First-principles data

When the (010) surface of TaPd2 (space group Immm) (5.8 Å film) is calculated with HSE06, the DOS within ~0.2 eV of E_F is 0.642 states/eV per atom.